DFT results

- diamond-cubic Ge in Fd-3m, interstitial Co, at the measured lattice, charge +1, spin 1, about Td symmetry, nucleus: Co with 10 Ge at 2.52 to 2.85 Å, part of the defect and with the most spin: DD-PBE0 on HSE06 geometries (remark: not checked against measurements) cobalt-59 electric quadrupole coupling constant eQV_zz/h 0.00 MHz
- wurtzite AlN in P63mc, Co on Al's site, charge 0, spin 2, about Cs symmetry, nucleus: Co with 4 N at 1.93 to 1.96 Å, part of the defect and with the most spin: HSE06 (remark: not checked against measurements) cobalt-59 electric quadrupole coupling constant eQV_zz/h 207 MHz, η 0.06